Simulation summary

Formula; Case; Functional; Remark; Quadrupole coupling C_Q of ⁶⁷Zn [MHz]
InGaZnO4 (amorphous, quench rate = 3 K/ps); "Zn atom (bonded to 4 O; 3.17 Å from the defect) at an O vacancy (charge +2; the missing O was bonded to 2 Ga and 1 Zn; nearest metals Ga at 1.9 Å, Ga at 2.0 Å, Zn at 2.7 Å, Zn at 2.8 Å and Zn at 3.2 Å)"; LAK on r2SCAN geometries; "such values missed their lab check; a learned potential made the glass"; -18.4